First-principles data

Within HSE06, Ga on Te's site in free-standing monolayer 2H-MoTe2 (remark: such sites, shapes and spins missed their lab check) is found to have a shortest Ga–Mo interatomic distance at charge -1 of 2.53 Å and a Bader charge of the Ga atom in charge state -1 of 0.20 e.